Calculated properties

Ag6 Au1 Zn2, thin film exposing the (110) face, thickness t ≈ 11 Å (ordered-cell indices) by HSE06 hybrid DFT → E_vac − E_F 4.0 eV
hexagonal CrSi2, Nb at the Si position (NbSi), substituted fraction x = 1/18 by r2SCAN+SOC (remark: doubtful: it includes the strain energy of another functional's geometry) → ΔE_sub 2.3 eV
Ge4 Pd1 Pt3 Y2 (No. 21), Ni at the Pt position (NiPt) (4-fold site), substituted fraction x = 1/9 by DFT (PBEsol) → ΔE_sub 0.5 eV
Al2 Ga1 Ni4 Y1 (No. 166) by DFT (PBEsol) → heat of formation -0.5 eV/atom